Compound & Space group & Theory & Result \\
\hline
Tl2EuP4O12 & I-4, no. 82 & DFT (r2SCAN) & DOS effective mass md* of the conduction band 2.0 m₀; effective density of states at the conduction band edge at room temperature 7e+19 per cm³; separation between the lowest conduction band and the next one of the same spin 0.67 eV; energy of the opposite-spin conduction band minimum above the CBM 0.05 eV; m*_DOS,h 26 m₀; effective valence band density of states (300 K) 3.3e+21 per cm³ \\
cubic K3Sb & - & r2SCAN+rVV10 & DOS effective mass md* of the conduction band 0.17 m₀; effective density of states at the conduction band edge at room temperature 1.8e+18 per cm³; gap to the next-higher conduction band 1.73 eV; hole effective mass mp* 4.3 m₀; m*_DOS,h 16 m₀; effective valence band density of states (300 K) 1.6e+21 per cm³ \\
CsRb2GdF6 & C2/m & DFT (r2SCAN) & DOS effective mass md* of the conduction band 0.37 m₀; effective density of states at the conduction band edge at room temperature 5.6e+18 per cm³; separation between the lowest conduction band and the next one of the same spin 0.31 eV; energy of the opposite-spin conduction band minimum above the CBM 0.05 eV; hole effective mass mp* 20 m₀; m*_DOS,h 17 m₀ \\
K3Tl3HgBr8 & R-3m & r2SCAN+rVV10 & DOS effective mass md* of the conduction band 1.0 m₀; effective density of states at the conduction band edge at room temperature 2.5e+19 per cm³; gap to the next-higher conduction band 1.56 eV; hole effective mass mp* 1.3 m₀; m*_DOS,h 1.5 m₀; effective valence band density of states (300 K) 4.5e+19 per cm³ \\